Simulation summary

ωB97M(2)//PBE0-D3(BJ) run on gas-phase reaction [Ga(SiH3)3]2 → 2 Ga(SiH3)3 (remark: not checked against measurements) finished: enthalpy change of dissociation at 298 K = 91.8 kJ mol⁻¹
r²SCAN run on amorphous oxide with a metal composition of In:Ga:Zn = 2:1:2, Ga atom (bonded to 4 O; 3.66 Å from the defect) at an O vacancy (charge +2; the missing O was bonded to 3 In; nearest metals In at 2.2 Å, In at 2.9 Å, In at 3.0 Å, Zn at 3.1 Å and Ga at 3.6 Å) (remark: such values missed their lab check; a learned potential made the glass) finished: C_Q(⁷¹Ga) = 20.9 MHz, quadrupolar asymmetry parameter η_Q = 0.60
transition-state theory on ωB97M-V//r2SCAN+rVV10 run on amorphous Si3N4 with 4.3 NH2 and 4.3 NH per nm², reaction N-H* + Ta(NMe2)5 → N-Ta(NMe2)4* + HNMe2 (Ta(NMe2)5 = pentakis(dimethylamido)tantalum), 1.16 nm² cell, gas at 10 Pa (remark: r2SCAN+rVV10 missed its lab check on sticking probabilities; its edge-sharing tetrahedra may be unusually reactive; one patch of a glass that a learned potential made; the slab has a lower form) finished: Arrhenius activation energy referenced to the adsorbed state at 250 °C = 0.63 eV, log10 k_fwd (k_fwd in s⁻¹, adsorbed reactant) at 250 °C = 5.6, common logarithm of the rate coefficient for the reverse process (per second) at 250 °C = 5.8, log10 of the reaction probability per surface collision at 250 °C = -2.9
ωB97X-D3(BJ) run on gaseous SiS, name: silicon monosulfide finished: charge on the Si atom from Hirshfeld population analysis (HPA) = 0.25 e, charge on the S atom from Hirshfeld population analysis (HPA) = -0.25 e
CCSD(T)//PBE0-D3(BJ) run on gas-phase reaction Ir(allyl)(cod) → Ir(cod) + allyl, cod: 1,5-cyclooctadiene (remark: not checked against measurements; the program warned about an electronic state) finished: ΔH_diss(298 K) of the bond = 386.0 kJ mol⁻¹
rev-vdW-DF2 run on Co(cyclo[CCHCHCHCH]) adsorbed on Co/Si-terminated CoSi(100) (remark: this method missed its lab check) finished: E_form (ref. Co(s), CH4(g), H2(g)) = 5.13 eV
harmonic transition-state theory on optB88-vdW//rev-vdW-DF2 run on the reaction CH3N(CH3)CHO* → CH3N(CH)CH3* + O* on Cu(111) (remark: the same calculation in rev-vdW-DF2 missed its lab check on barriers) finished: log₁₀ of the forward rate constant k_f (s⁻¹) at 200 °C = -6.0, log₁₀ of the forward rate constant k_f (s⁻¹) at 300 °C = -2.8, log₁₀ of the forward rate constant k_f (s⁻¹) at 400 °C = -0.6, log10 of the reverse reaction rate per site in s⁻¹ at unit coverages and 300 °C = 9.3, log10 of the reactive sticking coefficient at 300 °C = -13.4
r2SCAN+rVV10 run on Ta_4 cluster on α-cristobalite SiO2(101) with 4.9 single silanols per nm² (remark: this method missed its lab check; reactions weren't searched for, so a lower one may exist) finished: ΔE (surface-bond-breaking vs lowest-energy intact configuration) = -4.26 eV